Compound  Symmetry  Functional  Result
EuAgAs  P63/mmc  r²SCAN  absorptance averaged over the solar spectrum in the opaque limit 62 %; luminous transmittance T_lum for a 10 nm thin film 31 %; hyperbolic spectral bandwidth Δ(ħω) 0.00 eV; average interband ε₂ between 800 and 2500 nm 8.9
IrSnO4  Cmmm, #65  r²SCAN  absorptance averaged over the solar spectrum in the opaque limit 79 %; luminous transmittance T_lum for a 10 nm thin film 89 %; average interband ε₂ between 800 and 2500 nm 4.4
AuSr2As  Amm2, #38  r²SCAN+rVV10  absorptance averaged over the solar spectrum in the opaque limit 63 %; luminous transmittance T_lum for a 10 nm thin film 32 %; hyperbolic spectral bandwidth Δ(ħω) 0.00 eV; average interband ε₂ between 800 and 2500 nm 6.9
AuTbGe  P6_3mc, #186  r²SCAN  absorptance averaged over the solar spectrum in the opaque limit 46 %; luminous transmittance T_lum for a 10 nm thin film 11 %; hyperbolic spectral bandwidth Δ(ħω) 0.00 eV; average interband ε₂ between 800 and 2500 nm 13
Zr2Ba3O6  I4/mmm, #139  r²SCAN  absorptance averaged over the solar spectrum in the opaque limit 81 %; luminous transmittance T_lum for a 10 nm thin film 85 %; hyperbolic spectral bandwidth Δ(ħω) 0.00 eV; average interband ε₂ between 800 and 2500 nm 4.0
BiHgSr2P  P2_1/m, #11  r²SCAN+rVV10  absorptance averaged over the solar spectrum in the opaque limit 61 %; luminous transmittance T_lum for a 10 nm thin film 30 %; hyperbolic spectral bandwidth Δ(ħω) 0.00 eV; average interband ε₂ between 800 and 2500 nm 3.8
Sb2Se  P-3m1, #164  r²SCAN+rVV10  absorptance averaged over the solar spectrum in the opaque limit 43 %; luminous transmittance T_lum for a 10 nm thin film 11 %; hyperbolic spectral bandwidth Δ(ħω) 0.00 eV; average interband ε₂ between 800 and 2500 nm 24
Cu2AgAsTe4  I-42m, #121  r²SCAN+rVV10  absorptance averaged over the solar spectrum in the opaque limit 61 %; luminous transmittance T_lum for a 10 nm thin film 34 %; hyperbolic spectral bandwidth Δ(ħω) 0.00 eV; average interband ε₂ between 800 and 2500 nm 18